[HSE06] Zn2STe (I-42d, tetragonal): calculated minimum direct band gap = 2.499 eV
[rev-vdW-DF2] Sn3Br2I4 (P-3m1, trigonal), at 6 GPa: average volume per atom = 31.4 Å³/atom
[r²SCAN+D3(BJ)] In4SSe3Te2 (R3m): E_form = -0.55 eV atom⁻¹
[r²SCAN+rVV10] ZnSnPbSe3 (I4mm, tetragonal), at 3 GPa (remark: doubtful: the average over energy may be far from the value at the Fermi level itself, and can even change the other way): near-Fermi-level density of states (DOS, window half-width ≈ 0.2 eV) = 0.101 states/eV per atom
[HSE06] YNa2SbO4 (P2/m, monoclinic) (remark: doubtful: it includes the strain energy of another functional's geometry): E_form = -2.07 eV atom⁻¹
[HSE06] PtNiPdSi2 (Pmc2_1, orthorhombic), +1.2% biaxial strain in the (100) plane: average volume per atom = 13.3 Å³/atom
[HSE06] TlAgNa2F6 (R3, rhombohedral), -2% biaxial strain in the (11-20) plane: relative change in the (11-20) interplanar spacing = 2.062 %
[HSE06] SnAlTa4 (I422, tetragonal): calculated E_gap = 0.00 eV
[r2SCAN] CdLaAu2Zn2 (C2/m), on the lattice of MgLaAu2Zn2: bulk modulus B = 93 GPa
[r2SCAN] NiNb3O8 (Cm, monoclinic): E_form = -2.55 eV atom⁻¹
[WC] Cu4Au5Pd (Cmmm, orthorhombic): near-Fermi-level density of states (DOS, window half-width ≈ 0.2 eV) = 0.281 states/eV per atom
[TASK] Al5NPAs3 (Imm2): calculated minimum direct band gap = 2.063 eV